Simulation summary

Q: What does DD-r²SCANH give for BeO (F-43m) (+3% biaxial strain in the (001) plane, other dimensions held)?
A: The calculated direct gap E$_{g}$,dir is 10.66 eV.
When unstrained BeO (P63mc) is measured, the band gap is 10.59 eV (ground-state structure, not zinc-blende).

Task: estimate the PET-OMat-S (machine-learned potential) result for Sn$_{3}$As$_{4}$ (No. 220) (remark: without LO-TO splitting).
Answer: highest phonon wavenumber at q = 0 (without LO–TO splitting) 216 cm⁻¹

Task: estimate the HISS result for ordered Sn$_{0.8}$Ge$_{0.2}$Te (No. 79).
Answer: calculated VBM–CBM gap 0.81 eV

Task: estimate the DFT-r2SCAN result for Ca$_{3}$SbCl$_{3}$ (No. 221).
Answer: calculated VBM–CBM gap 2.17 eV